Simulation summary

formula; symmetry; system; theory; remark; mean electron effective mass [m_e]
Na2S3Si; C2/m, #12; -; DFT (PBEsol); -; 0.72
tristrontium tungstate; C2/m, #12; -; r2SCAN meta-GGA; -; 1.00
C10H8N2; P21/c, #14; 4.5 GPa; rVV10; -; 3.32
Ge3O8Sn5; P4mm, #99; (001) in-plane biaxial strain of +1.5%, no out-of-plane cell relaxation; r²SCAN+rVV10; -; 0.27
GeCl3; R-3; -; HSE06+D3; -; 1.49
zinc metavanadate; Amm2, #38; -; r2SCAN meta-GGA; -; 1.76
Cs2HgNa2Sb2; R-3m, #166; -; HLE16; -; 0.56
yttrium oxytelluride; I4/mmm, #139; (110) plane strained biaxially by -1%; rSCAN; doubtful; 1.80